{"formula": "5-atom iron cluster on the (0001) surface of titanium", "case": "most favorable adsorption geometry found, cluster unreacted with the surface", "xc": "r2SCAN+rVV10", "remark": "this method missed its lab check; a larger cell may hold a lower, longer shape; rests on an intact structure that is metastable against reacting with the surface; the slab's magnetism may be an artefact; its magnetic state differs between methods", "energy to split into adsorbed clusters of 3 and 2 atoms [eV]": 0.66}
{"formula": "monolayer MoTe2 with an adsorbed Fe_5 cluster", "case": "most favorable adsorption geometry found, cluster unreacted with the surface", "xc": "PBEsol", "remark": "the same calculation in r2SCAN+rVV10 missed its lab check; rests on an intact structure that is metastable against reacting with the surface", "energy to split into adsorbed clusters of 3 and 2 atoms [eV]": 0.31}
{"formula": "clean GaAs(110) surface with an adsorbed Mn_5 cluster", "case": "most favorable adsorption geometry found, cluster unreacted with the surface", "xc": "r2SCAN+rVV10", "remark": "this method missed its lab check; includes a change of depth between the clusters; a larger cell may hold a lower, longer shape; rests on an intact structure that is metastable against reacting with the surface; the flat form isn't level", "energy to split into adsorbed clusters of 3 and 2 atoms [eV]": 0.39}